rev-vdW-DF2 predicts that Br₂Cr₂OTe (space group Pmm2) has a calculated density of 4.690 g cm⁻³, a mean nearest-neighbour distance of 2.319 Å, a cell parameter a of 3.245 Å, a lattice constant b of 5.627 Å, a c lattice constant of 7.899 Å and a mean Te-site bond distance (CN = 4) of 2.777 Å.

PBE predicts that GdSeTeTl (space group R3m) has a calculated density of 7.153 g cm⁻³, a mean nearest-neighbour distance of 3.097 Å, a cell parameter a of 4.368 Å, a c lattice constant of 23.95 Å and a mean Gd-site bond distance (CN = 6) of 3.028 Å.

PBEsol gives NiAu (space group R-3m) a calculated density of 15.24 g cm⁻³, a mean nearest-neighbour distance of 2.645 Å, a cell parameter a of 2.761 Å, a c lattice constant of 12.66 Å and a mean Ni-site bond distance (CN = 12) of 2.703 Å.

PBE gives Ta2TiSi6 (space group C222) a calculated density of 7.337 g cm⁻³, a mean nearest-neighbour distance of 2.577 Å, a cell parameter a of 4.773 Å, a lattice constant b of 8.295 Å, a c lattice constant of 6.611 Å and a mean Ti-site bond distance (CN = 10) of 2.692 Å.

PBE gives Al₂InN₃ (space group Cm) a calculated density of 4.760 g cm⁻³, a mean nearest-neighbour distance of 1.945 Å, a cell parameter a of 12.06 Å, a lattice constant b of 3.255 Å, a c lattice constant of 7.745 Å and an angle between the a and c axes of the conventional cell of 104.5 degrees.

PBEsol gives sodium thioantimonite (space group R3c) a calculated density of 3.034 g cm⁻³, a mean nearest-neighbour distance of 2.618 Å, a cell parameter a of 11.55 Å, a c lattice constant of 8.153 Å and a mean Na-site bond distance (CN = 3) of 2.852 Å.

PBEsol predicts that ordered Ba₀.₅Sr₀.₅SnS₃ (space group P6̄m2) has a calculated density of 4.388 g cm⁻³, a mean nearest-neighbour distance of 2.711 Å, a cell parameter a of 6.773 Å, a c lattice constant of 6.237 Å and a mean Sn-site bond distance (CN = 6) of 2.542 Å.

rev-vdW-DF2 gives NbReSe₂Te₂ (space group P2/m) a calculated density of 8.385 g cm⁻³, a mean nearest-neighbour distance of 2.627 Å, a cell parameter a of 5.875 Å, a lattice constant b of 3.432 Å, a c lattice constant of 7.028 Å and an angle between the a and c axes of the conventional cell of 104.7 degrees.

PBEsol predicts that half-Heusler FeSbTa (space group F4̄3m) ((001) biaxial strain, ε = -0.5%) has a calculated density of 11.75 g cm⁻³, a mean nearest-neighbour distance of 2.544 Å, a shortest Ta–X distance (X in the first shell) of 2.544 Å, a maximum first-shell bond length around tantalum of 2.544 Å and a relative change in the (001) interplanar spacing of 0.317 %.

PBEsol gives BiMn₂O₆Sc (space group R3) a calculated density of 6.727 g cm⁻³, a mean nearest-neighbour distance of 2.021 Å, a cell parameter a of 5.333 Å, a c lattice constant of 13.82 Å and a mean Mn-site bond distance (CN = 6) of 2.008 Å.

PBEsol gives AuBe (space group R3̄m) a calculated density of 12.79 g cm⁻³, a cell parameter a of 2.864 Å, a c lattice constant of 11.29 Å and a d_min(Au–any atom) of 2.505 Å.

rVV10 predicts that Ge₂In₂O₅ (space group P3̄m1) has a calculated density of 6.013 g cm⁻³, a mean nearest-neighbour distance of 2.274 Å, a cell parameter a of 3.390 Å, a c lattice constant of 12.62 Å and a mean In-site bond distance (CN = 3) of 2.110 Å.